Computed values

[r2SCAN + SOC] MoO3 (#63) (remark: The undoped crystal's own electrons and holes change the coefficient by 10 μV/K or more up to 10¹⁸ per cm³ at 300 K, up to 10²⁰ at 600 K and up to 10²⁰ at 900 K, and the second set's often at heavier doping and lower temperature too. Those values, of which some even have their sign reversed, hang on the gap, and on giving electrons and holes the same relaxation time. r2SCAN usually makes a gap too narrow. HSE06 gives these bands a gap of 1.10 eV): undoped Seebeck coefficient at room temperature = -424 μV K⁻¹, undoped Seebeck coefficient at 600 K = -231 μV K⁻¹, undoped Seebeck coefficient at 900 K = -173 μV K⁻¹
[DFT-r2SCAN] LaOBr (#129), temp. 600 K: upper cut-off frequency enclosing 50% of the integrated spectral thermal conductivity κ(ω) = 62 1/cm, upper cut-off frequency enclosing 90% of the integrated spectral thermal conductivity κ(ω) = 340 1/cm
[r2SCAN+U] MgMn(CO3)2 (#148), temp. 600 K: κ_ph ∥ a = 4.5 W m-1 K-1, b-axis lattice thermal conductivity = 4.5 W m-1 K-1, κ_ph ∥ c = 3.7 W m-1 K-1
[DFT-r2SCAN] Sr3Al3N5 (#2): one-dimensional r.m.s. amplitude of vibration of strontium atoms at 298 K = 0.087 Å, one-dimensional r.m.s. amplitude of vibration of aluminum atoms at 298 K = 0.065 Å, one-dimensional r.m.s. amplitude of vibration of nitrogen atoms at 298 K = 0.079 Å
[r2SCAN+U] Mg2Ta2VO8 (#15): rms displacement of V along the a axis at 298 K = 0.067 Å, root-mean-square displacement of vanadium atoms along b at 298 K = 0.067 Å, V c-axis RMS displacement at 298 K = 0.067 Å, rms displacement of O along the a axis at 298 K = 0.079 Å, root-mean-square displacement of oxygen atoms along b at 298 K = 0.076 Å, O c-axis RMS displacement at 298 K = 0.075 Å
[DFT-r2SCAN] GaSbO4 (Cmmm): one-dimensional r.m.s. amplitude of vibration of gallium atoms at 0 K = 0.035 Å, one-dimensional r.m.s. amplitude of vibration of antimony atoms at 0 K = 0.028 Å, one-dimensional r.m.s. amplitude of vibration of oxygen atoms at 0 K = 0.052 Å
[DFT-r2SCAN] Ba3Y2Cu2PtO10 (#12) (remark: without LO-TO splitting): highest phonon wavenumber at q = 0 (without LO–TO splitting) = 633 1/cm
[HSE06 + SOC] Sr2Bi (#139), holes: thermoelectric power at 600 K and a carrier density of 1e+18 cm⁻³ = -15 μV K⁻¹, thermoelectric power at 600 K and a carrier density of 1e+19 cm⁻³ = -13 μV K⁻¹, thermoelectric power at 600 K and a carrier density of 1e+20 cm⁻³ = 4 μV K⁻¹, thermoelectric power at 600 K and a carrier density of 1e+21 cm⁻³ = 50 μV K⁻¹
[PBEsol + SOC] Pt5InSi (#123): highest phonon energy ħω_max = 46 meV
[r2SCAN + SOC] AgIn3P2Te2 (#115), holes (remark: The undoped crystal's own electrons and holes change the coefficient by 10 μV/K or more up to 10¹⁹ per cm³ at 600 K and up to 10²⁰ at 900 K, and the second set's often at heavier doping and lower temperature too. Those values, of which some even have their sign reversed, hang on the gap, and on giving electrons and holes the same relaxation time. r2SCAN usually makes a gap too narrow. HSE06 gives these bands a gap of 0.60 eV): thermoelectric power at room temperature and a carrier density of 1e+18 cm⁻³ = 391 μV K⁻¹, thermoelectric power at room temperature and a carrier density of 1e+19 cm⁻³ = 242 μV K⁻¹, thermoelectric power at room temperature and a carrier density of 1e+20 cm⁻³ = 180 μV K⁻¹, thermoelectric power at room temperature and a carrier density of 1e+21 cm⁻³ = 80 μV K⁻¹
[r2SCAN+rVV10] Sc2CF2 (R-3m), at 600 K: frequency ω at which the normalized cumulative κ_L of 100 nm grains reaches 50% = 137 1/cm, frequency ω at which the normalized cumulative κ_L of 100 nm grains reaches 90% = 295 1/cm
[r2SCAN+U] MnGa2O4 (#82): highest phonon frequency ω_max = 748 1/cm, frequency of the uppermost LO branch as q → 0 = 740 1/cm, centroid of the phonon DOS = 365 1/cm, Debye temperature from the mean phonon frequency = 700 K, largest frequency gap in the phonon band structure = 100 1/cm, zero-point energy = 67.9 meV per atom
[DFT-r2SCAN] BaMgPF (#129) (remark: without LO-TO splitting): highest phonon wavenumber at q = 0 (without LO–TO splitting) = 375 1/cm
[DFT-r2SCAN] Ca2YVO6 (#14): mean LO phonon frequency ω_LO = 76 meV
[DFT-r2SCAN] KBaB5O9 (P21/c), at 600 K: median velocity of phonons carrying heat along the worst-conducting direction = 1.2 km s⁻¹, median relaxation time of heat-carrying phonons along the lowest-κ direction = 2.6 ps
[r2SCAN+rVV10] SrCd2As2 (#164): energy above hull (E_hull) = 0.0 meV per atom, cohesive energy = 2.93 eV per atom, theoretical density = 6.04 g cm⁻³
[DFT-r2SCAN] Sr4NF5 (#71), temp. 300 K: κ_ph = 3.3 W m-1 K-1, lattice thermal conductivity κ_l in the absence of isotopic disorder = 3.3 W m-1 K-1, polycrystalline lattice thermal conductivity (100 nm grain size) = 2.5 W m-1 K-1, thermal diffusivity due to phonons = 1.6 mm²/s, C_V per unit volume = 2.06 MJ/(m³ K), mode-heat-capacity-weighted average anharmonic linewidth as a percentage of frequency = 3.2
[r2SCAN+rVV10] Cu2BeSnTe4 (I-4): Te c-axis RMS displacement at 298 K = 0.100 Å, rms displacement of Te perpendicular to c at 298 K = 0.100 Å
[DFT-r2SCAN] RbPbIO6 (#182), temp. 300 K: median velocity of phonons carrying heat along the worst-conducting direction = 1.1 km s⁻¹, median relaxation time of heat-carrying phonons along the lowest-κ direction = 15 ps
[r2SCAN+U and HSE06] MgInMoO4 (Imma): max. polar LO freq. = 654 1/cm
[DFT-r2SCAN] BaMn2AsP (I4mm): Ba-projected mean phonon frequency = 73 1/cm, Mn-projected mean phonon frequency = 178 1/cm, As-projected mean phonon frequency = 153 1/cm, P-projected mean phonon frequency = 242 1/cm
[r2SCAN+U] LaFe2SnO6 (#1), temp. 300 K: force from third-order IFCs as % of that from second-order IFCs at classical thermal displacements = 16, percentage contribution of four-phonon processes to the scattering of heat-carrying phonons = 6, Wigner coherence term as a percentage of total κ_L = 8
[DFT-r2SCAN] Nb2Te3O11 (#18) (remark: has imaginary modes): ε_inf = 4.49, n = 2.12, birefringence Δn = 0.186, sub-bandgap reflectance = 0.129, electronic dipole polarizability = 31.8 Å³ per formula unit, max. polar LO freq. = 952 1/cm
[HSE06 + SOC] SrAlB3O7 (#67), holes: thermoelectric power at 600 K and a carrier density of 1e+18 cm⁻³ = 765 μV K⁻¹, thermoelectric power at 600 K and a carrier density of 1e+19 cm⁻³ = 566 μV K⁻¹, thermoelectric power at 600 K and a carrier density of 1e+20 cm⁻³ = 370 μV K⁻¹, thermoelectric power at 600 K and a carrier density of 1e+21 cm⁻³ = 186 μV K⁻¹